Q: What does r2SCAN+rVV10 give for rhombohedral SnSb₂Te (R3̄m)?
A: The volume is 32.0 Å³/atom.

Q: What does r2SCAN+rVV10 give for monoclinic NiBBi (C2/c)?
A: The magnetic moment is 0.00 μB/atom.

Q: What does r2SCAN+rVV10 give for Nb2S5 (P21/m)?
A: The density is 4.22 g/cm³, the energy above competing phases is 17 meV/atom, the cohesive energy is 5.20 eV/atom and the states at Fermi level is 0.23 per eV per atom.

Q: What does GW (G0W0@HSE06) give for Na3Cd4VS8 (P-4) (start: HSE06)?
A: The computed band gap is 2.42 eV.

Task: estimate the r²SCAN result for tetragonal Al₂Ge (P4/nmm).
Answer: formation energy 0.18 eV/atom

Q: What does r²SCAN give for rhombohedral BeNi₃Si₄ (R3̄m)?
A: The formation energy is -0.43 eV/atom.

Task: estimate the HSE06 result for orthorhombic MoFeCsO₅ (Cmcm).
Answer: computed least direct gap 2.75 eV

Q: What does r2SCAN+rVV10 give for monoclinic WAsO₄ (P2₁)?
A: The volume is 14.3 Å³/atom.